Simulation summary

Formula, Symmetry, Case, Functional, Phonon-limited in-plane resistivity ρab at 300 K [uOhm cm], Phonon-limited electrical resistivity ρc at 300 K [uOhm cm], λep, Electron MFP at 300 K [nm]
Sc₃Ru₂Si, "P4/mmm, no. 123", constrained to the Sc₃Ru₂Ga lattice, DFT-PBEsol, 7.300, 20.91, 0.206, 16.59